Simulation summary

PBEsol predicts that randomly distributed O interstitials in tetragonal titanium trialuminide (I4/mmm) (D0_22 phase, defect concentration 12.0 per 100 lattice sites) has a typical O–O nearest-neighbor distance of 2.61 Å, a typical interatomic distance from oxygen to the closest titanium atom of 2.12 Å, a typical interatomic distance from oxygen to the closest aluminum atom of 1.83 Å, a typical Ti–Ti nearest-neighbor distance of 3.75 Å, a typical interatomic distance from titanium to the closest aluminum atom of 2.67 Å and a typical Al–Al nearest-neighbor distance of 2.70 Å.
PBEsol gives randomly distributed O_C substitutional defects in hexagonal tungsten monocarbide (P$\bar{6}$m2) (c = 2.9/100 per lattice site, or 6% relative to C sites only) a typical O–O nearest-neighbor distance of 5.17 Å, a typical interatomic distance from oxygen to the closest carbon atom of 2.82 Å, a typical interatomic distance from oxygen to the closest tungsten atom of 2.21 Å, a typical C–C nearest-neighbor distance of 2.83 Å, a typical interatomic distance from carbon to the closest tungsten atom of 2.17 Å and a typical W–W nearest-neighbor distance of 2.81 Å.
PBEsol gives randomly distributed O interstitials in orthorhombic titanium disilicide (Cmcm) (defect-to-lattice-site ratio 3.0:100) a typical O–O nearest-neighbor distance of 4.36 Å, a typical interatomic distance from oxygen to the closest titanium atom of 2.05 Å, a typical interatomic distance from oxygen to the closest silicon atom of 1.67 Å, a typical Ti–Ti nearest-neighbor distance of 3.29 Å, a typical interatomic distance from titanium to the closest silicon atom of 2.55 Å and a typical Si–Si nearest-neighbor distance of 2.50 Å.
PBEsol predicts that randomly distributed O interstitials in tetragonal niobium trialuminide (I4/mmm) (D0_22 phase, defect concentration 12.0 per 100 lattice sites) has a typical O–O nearest-neighbor distance of 2.52 Å, a typical interatomic distance from oxygen to the closest niobium atom of 2.20 Å, a typical interatomic distance from oxygen to the closest aluminum atom of 1.88 Å, a typical Nb–Nb nearest-neighbor distance of 3.82 Å, a typical interatomic distance from niobium to the closest aluminum atom of 2.70 Å and a typical Al–Al nearest-neighbor distance of 2.68 Å.
PBEsol gives randomly placed interstitial O atoms in NbSi2 (P6222) (12.2 per 100 lattice sites) a typical O–O nearest-neighbor distance of 3.30 Å, a typical interatomic distance from oxygen to the closest niobium atom of 2.11 Å, a typical interatomic distance from oxygen to the closest silicon atom of 1.70 Å, a typical Nb–Nb nearest-neighbor distance of 3.21 Å, a typical interatomic distance from niobium to the closest silicon atom of 2.59 Å and a typical Si–Si nearest-neighbor distance of 2.51 Å.